Calculations on a Se atom (in HSe; bonded to H, and to 2 Hf of the surface) of reacted H2Se (split into HSe (on Hf) and H (on O)) on bare m-HfO2(-111) surface (adsorbed at an areal density of 0.76/nm²) with PBEsol ΔSCF on r2SCAN+rVV10 geometries (remark: its lab check passed, but had no case like this; its calibration, in a metal, may not carry over; other products may be lower) yield a core-level Se 3d5/2 binding energy (from the vacuum level of the adsorbate-free surface, calibrated to one measured line) of 59.33 eV.